First-principles data

harmonic transition-state theory on r2SCAN+rVV10//rev-vdW-DF2 gives the step Ru(acac)3* → Ru(CH3C(O)CHC(CH2)O)(acac)2* + H* on the (0001) face of ruthenium precovered by 15.7 Si atoms per nm² (1.59 nm² cell, acac: acetylacetonate) (remark: the same calculation in rev-vdW-DF2 missed its lab check on clean surfaces' barriers; the search may have missed a lower arrangement of the layer) a log10(kf/s⁻¹) at 200 °C of 6.6, a log10(kf/s⁻¹) at 300 °C of 7.6, a log10(kf/s⁻¹) at 400 °C of 8.3, a log10 of the reverse rate constant in s⁻¹ at 300 °C, per site at unit coverages of -18.0 and a reactive sticking coefficient at 300 °C (log10) of -1.4.